Compound & Symmetry & Case & Functional & Remark & WF [eV] & experimental value \\
\hline
Au1 Cu3 Sn4 & P-3m1 & (10-10) face, d$_{slab}$ = 11.0 Å & GGA-PBE & - & 4.32 & - \\
beta-ZrSi & Cmcm & (010) surface, 19.9 Å film & GGA-PBEsol & - & 3.30 & - \\
rocksalt SnSe & - & (110) face, d$_{slab}$ = 18.9 Å & LAK & doubtful: the k-mesh, or the interpolation on it, may be too coarse & 3.96 & SnSe (Pnma): work function 3.9 eV \\
Ni2GeSi & - & (100) film, about 9 Å thick, with Sn for the outermost Ge & GGA-PBE & - & 4.27 & - \\
Cu3Au-type MnPt$_{3}$ & - & (111) face, d$_{slab}$ = 11.2 Å & PW91 & - & 5.19 & - \\
Pd1 Si2 Ti1 & Pmn2$_{1}$ & (100) face, d$_{slab}$ = 3.9 Å & vdW-DF & - & 4.35 & - \\
CaN2 & I4/mmm & (100) surface, 10.6 Å film & GGA-PBE & - & 2.56 & - \\
Mo4 Ti3 & C2/m & (110) face, d$_{slab}$ = 8.5 Å & GGA-PBE & - & 4.32 & - \\
ordered TiGa$_{0.5}$Al$_{0.5}$ & Pmmm & (110) face, d$_{slab}$ = 9.2 Å & r²SCAN & - & 4.38 & - \\
NaCl-type YbTe & - & (001) face, d$_{slab}$ = 15.6 Å & r²SCAN & - & 2.89 & - \\
Nb1 S2 Se2 Sn1 & Cm & 2D slab, 1 monolayer & LDA & doubtful & 5.64 & - \\
Co5 Ir1 & Cmmm & (010) face, d$_{slab}$ = 5.3 Å & GGA-PBEsol & - & 4.82 & - \\
rock-salt YSb & Fm-3m & (001) surface, 12.2 Å film & GGA-PBEsol & - & 4.16 & - \\
Sc1 Si4 V1 & - & (110)-oriented film, slab thickness of about 8 Å, indexed in the ordered cell, Sc atoms nearest the surface replaced with Y & LDA & doubtful: the cells may differ in a second way, such as a distortion that only some of them made, so their differences needn't come from the stated change & 4.17 & - \\
Hf1 S4 V1 & P2/m & 2D slab, 2-layer & PBE+D3(BJ) & - & 5.86 & - \\
ScVGe2Si2 & Amm2 & (010) surface, 3.6 Å film & GGA-PBE & - & 3.93 & - \\